DFT results

clean Si0.25Ge0.75(001)-2×1, reaction SiH4(g) → SiH3* + H* (dissociative adsorption) at the two atoms of one dimer (bare Si and bare Si), 2.51 nm² cell | r²SCAN+rVV10 (remark: one random arrangement of the alloy) | R(Si-Si) in the transition-state geometry, new bond 2.79 Å | TS distance between the H and Si atoms that become bonded 1.61 Å | TS bond length of the Si–H bond that is cleaved 1.70 Å | lower limit of the transition-state imaginary frequency 167 cm-1
clean Si(001)-(2×1) under +3.0% biaxial strain, reaction SiH3CH3(g) → SiH2CH3* + H* (dissociative adsorption) at the two atoms of one dimer (bare Si and bare Si), cell cross-section 2.51 nm² parallel to the surface | r²SCAN+rVV10 | R(Si-Si) in the transition-state geometry, new bond 2.86 Å | TS distance between the H and Si atoms that become bonded 1.60 Å | TS bond length of the Si–H bond that is cleaved 1.72 Å | lower limit of the transition-state imaginary frequency 133 cm-1
clean Si0.75Ge0.25(001)-(2×1), coherently strained to the Si lattice constant (−1.0%), reaction SiH2Cl2(g) → SiHCl2* + H* (dissociative adsorption) at the two atoms of one dimer (bare Si and bare Si), cell cross-section 2.36 nm² parallel to the surface | r²SCAN+rVV10 (remark: one random arrangement of the alloy) | R(Si-Si) in the transition-state geometry, new bond 3.03 Å | TS distance between the H and Si atoms that become bonded 1.70 Å | TS bond length of the Si–H bond that is cleaved 1.61 Å | lower limit of the transition-state imaginary frequency 170 cm-1
clean Si(001)-2×1, with one P atom just under the site, reaction SiH3CH3(g) → SiH2CH3* + H* (dissociative adsorption) at the two atoms of one dimer (bare Si and bare Si), 2.36 nm² cell | r²SCAN+rVV10 | R(Si-Si) in the transition-state geometry, new bond 2.88 Å | TS distance between the H and Si atoms that become bonded 1.59 Å | TS bond length of the Si–H bond that is cleaved 1.76 Å | lower limit of the transition-state imaginary frequency 157 cm-1
Cl-covered Si0.5Ge0.5(001)-2×1, coherently strained to Si (−2.0% in-plane strain), reaction SiCl2(g) + Cl* → SiCl3* (insertion in a surface bond) at a surface Si atom, cell cross-section 2.36 nm² parallel to the surface | r²SCAN+rVV10 (remark: one random arrangement of the alloy) | R(Si-Si) in the transition-state geometry, new bond 2.78 Å | TS distance between the Si and Cl atoms that become bonded 2.52 Å | TS bond length of the Si–Cl bond that is cleaved 2.20 Å | lower limit of the transition-state imaginary frequency 81 cm-1
H-passivated 4H-SiC(000-1) surface with bilayer steps, reaction SiH2Cl2(g) + H* → SiH2Cl* + HCl(g) (exchange with a surface group; the two bonds swap partners) at a surface Si atom at a step's edge, cell cross-section 2.62 nm² parallel to the surface | r²SCAN+rVV10 | R(Si-Si) in the transition-state geometry, new bond 2.66 Å | TS distance between the Cl and H atoms that become bonded 1.65 Å | TS bond length of the Si–Cl bond that is cleaved 2.70 Å | TS bond length of the Si–H bond that is cleaved 2.16 Å | lower limit of the transition-state imaginary frequency 837 cm-1